Computed values

We ran PBEsol+D3 on Al6N5P (space group Cm) and found that its reciprocal of the direction-averaged inverse hole effective mass is 0.370 m₀.